Simulation summary

Within DFT (r2SCAN), Ta incorporated on the Si sublattice where Si-terminated CoSi2(111) meets N-terminated WC-type TaN(0001) in a coincidence lattice (one solute atom per 0.86 nm², matched at 7:12 surface cells, rotated by 10.9°, TaN strained by -2.2% and -2.2%) (remark: not checked against measurements; an idealized interface, with no sites tried inside the TaN; a lower structure may exist; the clean interface may be only metastable; the conductor would break within itself first; the fracture surfaces are metastable) is found to have a fracture-surface segregation energy of a substitutional solute relative to bulk CoSi2, solute on the CoSi2 side (negative if bound) of -0.38 eV.